| compound | space group | functional | result |
|---|---|---|---|
| orthorhombic C4 Cs2 N4 Pt1 | Imma | r2SCAN | number of electrons in occupied 5p states per Cs atom 6.0; mean energy of the filled cesium 5p states measured from the valence band edge -6.58 eV; number of electrons in occupied 5d states per Pt atom 8.6; mean energy of the filled platinum 5d states measured from the valence band edge -2.29 eV; number of electrons in occupied 2p states per C atom 2.6; mean energy of the filled carbon 2p states measured from the valence band edge -3.35 eV |
| C26H26Br2O2P2 | P-1 | r2SCAN+rVV10 | number of electrons in occupied 2p states per O atom 4.9; mean energy of the filled oxygen 2p states measured from the valence band edge -5.02 eV; number of electrons in occupied 4p states per Br atom 5.7; mean energy of the filled bromine 4p states measured from the valence band edge -0.29 eV |
| tetragonal Co4 Fe3 Mn1 | P4/mmm | r2SCAN | number of electrons in occupied 3d states per Mn atom 5.8; DOS-weighted average of E − EF over occupied Mn 3d states -2.26 eV; number of electrons in occupied 3d states per Fe atom 6.6; DOS-weighted average of E − EF over occupied Fe 3d states -3.25 eV; number of electrons in occupied 3d states per Co atom 7.8; DOS-weighted average of E − EF over occupied Co 3d states -2.51 eV |
| CaPbInCl5 | C2/c | r2SCAN+rVV10 | number of electrons in occupied 3p states per Cl atom 5.6; mean energy of the filled chlorine 3p states measured from the valence band edge -2.55 eV |
| cubic At8 Li6 V1 | Fm-3m | r2SCAN+rVV10 | number of electrons in occupied 3d states per V atom 3.8; mean energy of the filled vanadium 3d states measured from the valence band edge -0.51 eV; number of electrons in occupied 6p states per At atom 5.6; mean energy of the filled astatine 6p states measured from the valence band edge -2.33 eV |
| tetragonal Ir2 Sb1 Sn1 Sr1 | P4/nmm | r2SCAN | number of electrons in occupied 5d states per Ir atom 8.3; DOS-weighted average of E − EF over occupied Ir 5d states -2.76 eV; number of electrons in occupied 5s states per Sn atom 1.4; DOS-weighted average of E − EF over occupied Sn 5s states -7.97 eV; number of electrons in occupied 5p states per Sn atom 2.8; DOS-weighted average of E − EF over occupied Sn 5p states -3.58 eV |
| monoclinic Fe4 Ni1 Pd3 | C2/m | r2SCAN | number of electrons in occupied 3d states per Fe atom 6.6; DOS-weighted average of E − EF over occupied Fe 3d states -3.15 eV; number of electrons in occupied 3d states per Ni atom 8.8; DOS-weighted average of E − EF over occupied Ni 3d states -2.04 eV; number of electrons in occupied 4d states per Pd atom 9.3; DOS-weighted average of E − EF over occupied Pd 4d states -3.55 eV |
| monoclinic Cu2 Fr1 Po2 Rb1 | Cm | r2SCAN+rVV10 | number of electrons in occupied 4p states per Rb atom 6.0; mean energy of the filled rubidium 4p states measured from the valence band edge -12.95 eV; number of electrons in occupied 3d states per Cu atom 9.8; mean energy of the filled copper 3d states measured from the valence band edge -2.92 eV; number of electrons in occupied 6p states per Po atom 5.0; mean energy of the filled polonium 6p states measured from the valence band edge -2.99 eV |